Calculated properties

Mg2VO3 in P-3m1 by r2SCAN+U => formation enthalpy -2.74 eV/atom
Zn3Ga in P6_3/mmc by r²SCAN => bulk elastic modulus 69 GPa
CsPt4Ga3 in P4/mmm, face: (0 0 1) by r2SCAN+rVV10 => Wulff-shape surface energy Σγ_hkl A_hkl/ΣA_hkl 0.81 J m⁻², area fraction of the dominant facet family in the Wulff shape 46 %, Wulff shape flatness 2.01, elongation of the equilibrium crystal shape 1, ECS sphericity 0.86, formation energy E_f of 5 nm NPs -0.323 eV/atom
Li3ScHfO5 in Cm by r²SCAN => magnetic moment per atom 0.00 μ_B/atom
Cu4Mg4NiO9 in Cm by HSE => calculated bandgap energy 3.32 eV
CsTcO2F4 in Cm by r2SCAN+rVV10 => magnetic moment per atom 0.00 μ_B/atom
Co17Ag20GaGe3 in P-3, (0001) surface plane by r²SCAN => surface energy 0.85 J m⁻²
CdIn2ZrS6 in I4_1md by r2SCAN+rVV10 => ρ 4.42 g/cm³, atomization energy per atom 4.17 eV/atom